First-principles data

ordered Hf1.5Zr0.5SiN (Pm) by DFT-PBEsol => avg. distance from Si to its 6 NNs 2.665 Å